- amorphous phase of In-Ga-Zn-O with 2:1:3 cation stoichiometry, Ga atom (bonded to 4 O at 1.82 to 1.90 Å) (the lower in coupling of 2 such), pristine, quenched model 7: DFT (r2SCAN) (remark: such values missed their lab check; a learned potential made the glass) quadrupole coupling C_Q of ⁷¹Ga -14.4 MHz, field-gradient asymmetry η 0.22
- amorphous phase of In-Ga-Zn-O with 5:1:3 cation stoichiometry, O atom (bonded to 3 In; 3.23 Å from the defect) at an O vacancy with one H 2.4 Å away (charge -1; as H on metal; the missing O was bonded to 2 In, 1 Ga and 1 Zn; the metals nearest to the vacant site are In at 1.5 Å, In at 1.8 Å, Zn at 2.6 Å, Ga at 2.9 Å and Zn at 3.7 Å): DFT (r2SCAN) (remark: such values missed their lab check; a learned potential made the glass; it may ionize in a larger cell; metals trap two of the electrons, and in HSE06 such forms are almost never as stable as charge +1) quadrupole coupling C_Q of ¹⁷O 4.99 MHz, field-gradient asymmetry η 0.27
- gaseous RuMeCl2, name: dichloro(methyl)ruthenium: binary-encounter-Bethe (BEB) theory on G0W0 levels//ωB97X-D3(BJ) (remark: not checked against measurements) electron-impact ionization rate coefficient (Maxwellian electrons, kT = 2 eV) 3.9e-16 m³/s, electron-impact ionization rate coefficient (Maxwellian electrons, kT = 3 eV) 3.4e-15 m³/s, electron-impact ionization rate coefficient (Maxwellian electrons, kT = 5 eV) 2.3e-14 m³/s, electron-impact ionization rate coefficient (Maxwellian electrons, kT = 10 eV) 1.2e-13 m³/s
- amorphous In-Ga oxide (In:Ga = 2:1), Ga atom (bonded to 6 O; to 5 O without the defect; 3.41 Å from the defect) at an O vacancy (charge +2; the missing O was bonded to 2 In and 1 Ga; nearest metals Ga at 2.0 Å, In at 2.2 Å, In at 2.6 Å, In at 3.0 Å and Ga at 3.4 Å): DFT (r2SCAN) (remark: not checked against measurements; a learned potential made the glass; without the cell's charged background, about 0.2 eV higher per unit of positive charge; with the core hole its sign may differ) initial-state Ga 1s binding-energy shift (relative to its element's mean in the defect-free film) -0.06 eV, initial-state Ga 1s binding-energy shift (relative to the same atom without the defect) -0.05 eV
- capacitor at V = 0 (film: wurtzite Al₀.₇₅Y₀.₂₅N (0001), both electrodes: TaC (111) with C termination), 8-cation-layer film, minority cations ordered in zigzag chains, NaCl-type TaC electrodes strained to the film's lattice, monodomain, sharp interfaces: r2SCAN+rVV10 (remark: not checked against measurements; the electrode is strained by up to 6.2%) out-of-plane electric field in the film (negative if it opposes the polarization) 5.1 MV/cm
- zircon (ZrSiO₄), Y_Zr–P_Si pair, charge +1, spin 1/2, about Cs symmetry, nucleus: P with 4 O at 1.53 to 1.54 Å, part of the defect, 5.29 Å from the atom with the most spin: hybrid DFT (HSE06) (remark: the isotropic part lacks core polarization) isotropic ³¹P hyperfine coupling a -0.07 MHz, axial ³¹P hyperfine coupling b (A∥ = a + 2b) 0.16 MHz
- VSi₂ (vanadium disilicide) in P6₂22, hexagonal, freestanding 1.13-nm-thick (10-10)-oriented thin film, 17 atomic planes, both surfaces truncated at the Si plane 0.64 Å above the next Si plane: DFT (r2SCAN) (remark: this method missed its lab check on elements' work functions; magnetic here, unlike the bulk, perhaps spuriously) work function 4.42 eV
- otherwise adsorbate-free AlN(10-10) surface, reaction SiH4(g) + NH2* → NH(SiH3)* + H2(g) (exchange with a surface group; the two bonds swap partners) at a surface Al atom, adjacent N-H group, surface supercell of 1.23 nm²: ωB97M-V//r2SCAN+rVV10 (remark: not checked against measurements) adsorption energy before reaction (negative if bound) -0.61 eV
- In on As's site near the interface of HfO2 on In-terminated InAs(001), 8.2 Å into the InAs from interface 1, the upper cation-terminated (001) face of InAs against HfO2, at a site bonded to 4 In: hybrid DFT (HSE06) (remark: one site in one model; this method missed its lab check; includes rebonding) vertical level above valence band of InAs (charge +1 to 0) 0.49 eV, relaxation energy after the vertical transition (charge +1 to 0) 0.26 eV, vertical level above valence band of InAs (charge 0 to +1) -0.03 eV, relaxation energy after the vertical transition (charge 0 to +1) 0.26 eV, mass-weighted displacement ΔQ between the charge states (+1/0) 5.3 amu^½ Å
- bare tetragonal SrTiO3(001), TiO2-ended, ordered monolayer of the sulfonic acid C12H26O3S (R-SO3H → RSO3* + H*, R = dodecyl, H* on a surface anion), 2.2 molecules per nm², 2 per cell: optB88-vdW on rev-vdW-DF2 geometries (remark: not checked against measurements) reaction energy per molecule (from the uncoated surface and the gas, negative if favourable) -4.00 eV
- bare Ag(111), surface Ag atom (bonded to 9 Ag, and to Mo of the adsorbate; 0.1 Å below the adsorbate-free surface's top heavy atom) beside the adsorbed product of the step MoO2Cl2 → MoO2Cl* + Cl*, coverage 0.87 per nm²: r2SCAN+rVV10 (remark: the product may have lower forms) shortest bond length Ag-Ag 2.83 Å, longest bond length Ag-Ag 2.94 Å, bond length Ag-Mo (to the adsorbate) 2.74 Å
- ZnF2(110) with one added ZnF2 unit, reaction Zn(HCOO)2* → Zn(HCOO)2(g) at the added Zn atom (originally bonded to 5 F), 1.65 nm² cell: r2SCAN+rVV10 (remark: not checked against measurements) desorption energy of the etch product 3.18 eV
- alpha-quartz SiO2 in P3221, C on Si's site next to a vacancy of O, net spin 1 μB at charge +1 and 0 μB at charge 0, in a metastable form at charge 0: DFT (r2SCAN) (remark: one charge is never the lowest (negative U); such energies were too low in their lab check) vertical emission energy if radiative (electron capture at charge +1) 1.24 eV, vertical photoionization energy (hole release from charge +1) 5.37 eV
- Fe on N's site in free-standing monolayer h-BN: hybrid DFT (HSE06) most stable charge with Fermi level in mid gap 0.00 e, highest stable charge 1 e, lowest stable charge -1 e
- interstitial Ge in amorphous WSi₂, seeded in the largest open-volume sites and relaxed, site-averaged: PBEsol on r2SCAN geometries (remark: the same calculation in r2SCAN missed its lab check; a learned potential made the glass; other atoms move most in some hops; single hops understate the barrier to diffusion) barrier of the easiest single hop 0.80 eV, solution energy at the easiest hop's saddle (against bulk Ge) 1.69 eV
- cleavage of the Si-C bond in Si(OH)₃-CH₂F by aqueous HF₂⁻, a cluster model for as-deposited and plasma-treated low-k dielectrics, associative attack at 1 molar etchant, with 3 more water molecules included explicitly: ωB97M-V/SMD//B3LYP-D4 (remark: this method missed its lab check) Gibbs energy of the reactant complex relative to the separated reactants (25 °C) 7.9 kJ/mol, Gibbs energy of the first transition state relative to the separated reactants (Si-F forms and H transfer, 25 °C) 35.6 kJ/mol, Gibbs energy of the intermediate relative to the separated reactants (adduct, 25 °C) 27.6 kJ/mol, Gibbs energy of the second transition state relative to the separated reactants (Si-C breaks and H transfer, 25 °C) 127.9 kJ/mol, Gibbs energy of the product complex relative to the separated reactants (25 °C) -111.4 kJ/mol
- the gas-phase protolysis Mo(CH2CHCH2)4 + N2H4 → Mo(CH2CHCH2)3(NH2NH) + CH3CHCH2: ωB97X-D3(BJ) Mo-C distance (reacting bond in the first reactant) 2.29 Å, Mo-C Mayer bond order (reacting bond in the first reactant) 1.93, Hirshfeld charge on the Mo in the first reactant 0.48 e, H-N distance (reacting bond in the second reactant) 1.02 Å, H-N Mayer bond order (reacting bond in the second reactant) 0.99
- wurtzite zinc oxide, C_O, spin state with total moment 2 μB for defect charge 0 and 1 μB for defect charge -1: DD-r2SCAN (remark: such values missed their lab check) relaxation energy (charge 0, from the geometry of charge -1) 0.78 eV, Huang Rhys factor (charge 0, from the geometry of charge -1) 26, effective phonon energy (charge 0, along the 0/-1 configuration coordinate) 24 meV, relaxation energy (charge -1, from the geometry of charge 0) 0.77 eV, Huang Rhys factor (charge -1, from the geometry of charge 0) 26, effective phonon energy (charge -1, along the 0/-1 configuration coordinate) 25 meV
- zinc-blende GaP in F-43m, N on P's site next to a vacancy of P, charge 0, spin 1/2, about C1 symmetry, nucleus: P with 4 Ga at 2.34 to 2.44 Å, 2.44 Å from the atom with the most spin: hybrid DFT (HSE06) (remark: this charge is never the stable one; the isotropic part lacks core polarization) isotropic ³¹P hyperfine coupling a 161 MHz, axial ³¹P hyperfine coupling b (A∥ = a + 2b) 19.8 MHz
- HfZrO₄ (HZO) in Pc, monoclinic, Ta_Hf–La_Hf pair, ordered alloy, lowest-energy configuration for each charge state: hybrid DFT (HSE06) (remark: the spin is unsure; not checked against measurements) lowest principal value of the elastic dipole (positive if it expands the crystal) (charge -2, Fermi level at the valence band top) 11.4 eV, middle principal value of the elastic dipole (positive if it expands the crystal) (charge -2, Fermi level at the valence band top) 15.4 eV, highest principal value of the elastic dipole (positive if it expands the crystal) (charge -2, Fermi level at the valence band top) 29.3 eV
- ferroelectric Pca2_1 ZrO₂(001) film sandwiched between C-terminated TiC(111) electrodes under short-circuit conditions, 8 cation planes thick, rock-salt TiC strained to fit the film, single domain, polarization counted from cubic fluorite, polarity named as it started, planes counted from the interface that the polarization points away from: r2SCAN+rVV10 (remark: not checked against measurements; the film didn't stay uniform, so its phase and any polarization are only the starting ones; an electrode reconstructed; an interface reacted) mean cation Bader charge in cation plane 1 2.59 e, mean cation Bader charge in cation plane 2 2.68 e, mean cation Bader charge in cation plane 3 2.68 e, mean cation Bader charge in cation plane 4 2.68 e, mean cation Bader charge in cation plane 5 2.68 e, mean cation Bader charge in cation plane 6 2.68 e
- gas-phase ligand exchange Ni(CH2CHCH2)Cp + SiH2I2 → NiCpI + SiH2ICH2CHCH2: ωB97X-D3(BJ) transition-state entropy at 298 K and 1 bar (relative to the separated reactants, singlet path, step 2 of 2) -185.1 J/(mol K), zero-point contribution to the transition-state enthalpy (relative to the separated reactants, singlet path, step 2 of 2) 4.1 kJ/mol
- pristine (010) facet of β-phase Ga₂O₃, N atom (in C6H18HfN3; bonded to 2 C and Hf) of the adsorbed product of the step Hf(NMe2)4 → Hf(NMe2)3* + NMe2*, θ = 0.73 nm⁻²: r2SCAN+rVV10 (remark: the surface is metastable, as it has a lower form; the product may have lower forms) shortest bond length N-C 1.44 Å, longest bond length N-C 1.45 Å, bond length N-Hf 2.05 Å, height above the adsorbate-free surface's top heavy atom 3.7 Å
- amorphous Ga-Zn-O with Ga:Zn = 5:1, O vacancy holding one H (charge 0; as H on metal; the missing O was bonded to 2 Ga and 2 Zn; nearest metals Zn at 1.8 Å, Ga at 1.9 Å, Ga at 2.0 Å, Zn at 2.2 Å and Ga at 3.3 Å): hybrid DFT (HSE06) (remark: not checked against measurements; a learned potential made the glass; it may ionize in a larger cell) energy relative to the mean of the two neighbouring charge states (positive if this form is never stable) 0.56 eV